First-principles data

## NaLi4ReO6 (C2)
PBE0 results
remark: doubtful: it includes the strain energy of another functional's geometry
excess enthalpy over a mechanical mixture of C2/m Na5ReO6 and C2/m Li5ReO6: 19.84 meV atom⁻¹